{"compound": "tetragonal Ti-Pd-Bi compound TiPd6Bi", "space_group": "P4/mmm", "system": "neutral missing Pd atom (next to 2 Bi, 8 Pd and 2 Ti), 32-atom supercell, referenced to the pure elements", "method": "PET-OMAD-S (machine-learned potential)", "formation enthalpy [eV]": 1.54}
{"compound": "cubic Ti-Rh-Co compound TiRhCo4", "space_group": "F-43m", "system": "neutral missing Rh atom, 24-atom host supercell", "method": "AM05", "remark": "doubtful", "DOS within ~0.4 eV of EF [states/eV per atom]": 1.297, "electron spin polarization in an energy window around EF [%]": -52.36, "net magnetic moment of the simulation cell (spin only) [μB]": 23.11, "maximum local spin moment [μB]": 1.486}
{"compound": "rhombohedral Ti3InN (titanium indium nitride)", "space_group": "R-3m", "system": "S-for-N substitution, 1/7 substitution", "method": "DFT-r2SCAN", "remark": "doubtful: the cells may be in different spin or electronic states, so their differences needn't come from the stated change", "net magnetic moment of the simulation cell (spin only) [μB]": 11.09}
{"compound": "hexagonal Zr2TiNbN4 (zirconium titanium niobium nitride)", "space_group": "P-6m2", "system": "neutral missing N atom (7-fold site), 72-atom host supercell", "method": "DFT-r2SCAN", "DOS within ~0.4 eV of EF [states/eV per atom]": 0.347}
{"compound": "tetragonal W-Mo compound WMo6", "space_group": "I4/mmm", "method": "DFT-r2SCAN", "DOS within ~0.2 eV of EF [states/eV per atom]": 0.547}
{"compound": "orthorhombic Sc-Au compound ScAu3(001) slab", "space_group": "Pmmn", "system": "film thickness 10.0 Å", "method": "PET-MAD-S 1.6 (machine-learned potential)", "surface energy [J m⁻²]": 1.11}
{"compound": "AlBN2", "space_group": "P-4m2", "system": "(100) surface, 4.2 Å film", "method": "HSE12s", "electron affinity χ [eV]": 3.68}
{"compound": "tetragonal CsMnF4 (cesium manganese fluoride)", "space_group": "P4/n", "system": "Zn-for-Mn substitution, 1/4 substitution", "method": "HISS", "calculated largest energy gap near the Fermi level [eV]": 4.456, "calculated E_gap (HOMO-LUMO) [eV]": 4.456, "net magnetic moment of the simulation cell (spin only) [μB]": 11, "maximum local spin moment [μB]": 3.440}